Computed values

borosilicate glass with four B to 15 Si (modelled as Si30B8O72), reaction B-O + H2 → B-H + H-O of one molecule with one B-O bond, at one 1.37 Å bond picked as typical, with the attacked B bonded to 3 O, and the leaving O to 1 B and 1 Si at an angle of 118° to the bond, with the molecule beside it, before it reacts | r2SCAN+rVV10 (remark: the glass is a bond-switching model) | Bader charge on the attacked B atom: 2.43 e | atoms-in-molecules (AIM) net charge of the leaving oxygen: -1.62 e | QTAIM charge of the molecule's attacking H atom: -0.01 e | Bader charge on the transferred H atom: 0.01 e
a-SiBCN containing 8 at.% H (Si28B24N54C8H10 cell), reaction B-N + HBr → B-Br + H-N of one molecule with one B-N bond, at one 1.47 Å bond picked for a low product, with the attacked B bonded to 3 N, and the leaving N to 3 B at angles of 96° and 118° to the bond, at the transition state | r2SCAN+rVV10 (remark: the glass is a bond-switching model; the attacked bond doesn't fully break) | Bader charge on the attacked B atom: 2.25 e | atoms-in-molecules (AIM) net charge of the leaving nitrogen: -2.14 e | AIM charge on the bromine atom from the reactant molecule: -0.41 e | Bader charge on the transferred H atom: 0.36 e
borophosphosilicate glass (BPSG) with 3 B and 2 P atoms per 14 Si atoms (Si28B6P4O75 cell), reaction B-O + HBr → B-Br + H-O of one molecule with one B-O bond, at one 1.37 Å bond picked for a low transition state, with the attacked B bonded to 3 O, and the leaving O to 1 B and 1 Si at an angle of 118° to the bond, before the molecule comes | r2SCAN+rVV10 (remark: the glass is a bond-switching model) | Bader charge on the attacked B atom: 2.41 e | atoms-in-molecules (AIM) net charge of the leaving oxygen: -1.61 e